rev-vdW-DF2 gives an ordered monolayer of the alkene C20H40 (Ge-H* + R-CH=CH2 → Ge-CH2CH2R*, R = octadecyl) on Ge(100)-(2×1):H with one H per dimer Ge (grafting density 3.13 molecules/nm², 1 per simulation cell) (remark: this kind of calculation missed its lab check; such changes were mostly too negative) a change in work function after coating, taken as the vacuum-level step with band bending neglected of -0.68 eV.